Computed values

At the HSE06 level, interstitial H near the Ge(111)/GeO₂ interface (d = 6.2 Å into Ge from interface 1, 2-fold Ge coordination for q = +1, 1-fold for q = -1) (remark: one site in one model; this method missed its lab check) shows an isotropic Ge-73 hyperfine coupling of the atom with the most spin (charge state 0) of -90.1 MHz.